Simulation summary

Compound  Case  Functional  Remark  Most negative thermodynamically stable charge state [e]
baddeleyite-type HfO₂  Si on the Hf site complexed with Sc on the Hf site  HSE06  some electrons of Sc_Hf–Si_Hf(-3) may be the host's own; shallow levels aren't counted  -3